LaPtAlO6 in P312, no. 149, neutral vacancy on the O sublattice (V_{O}), 27 atoms per supercell by GGA-PBEsol → near-Fermi-level density of states (DOS, window half-width ≈ 0.4 eV) 0.588 states/eV per atom
Ta4PtNi in P4/mcc, (101) surface, 7.8 Å film by HSE06 hybrid DFT (remark: doubtful: it includes the strain energy of another functional's geometry) → surface formation energy 2.83 J m-2
Pt5ZnAs in P4/mmm, no. 123, neutral B interstitial (B_{i}), supercell size: 28 atoms, reference: pure elements by GGA-PBEsol → formation energy 0.41 eV
SnTiNb2S8 in Cm, sheet, 1 layer by r2SCAN meta-GGA (remark: doubtful: it includes the strain energy of another functional's geometry) → enthalpy of formation -1.06 eV/atom